| crystal | space group | system | method | remark | ΔEf [eV] |
|---|---|---|---|---|---|
| NiPt | C2/m, #12 | neutral Pt vacancy (next to 8 Ni and 4 Pt), Ni-rich limit, 32-atom supercell | BEEF-vdW | doubtful: it includes the strain energy of another functional's geometry | 1.15 |
| SrRh2Sn2 | P4/nmm, #129 | neutral Sr vacancy, 30-atom cell, chemical potentials of the pure elements | r2SCAN | - | 3.52 |
| HgZn2Te3 | Pm | neutral Te interstitial, 24-atom cell, from the pure elements | HSE06 | doubtful: it includes the strain energy of another functional's geometry | 2.65 |
| Sc5SiTe5 | P-1 | neutral Te vacancy (site 1 of 3), 33-atom cell, from the pure elements | PBEsol | - | 3.08 |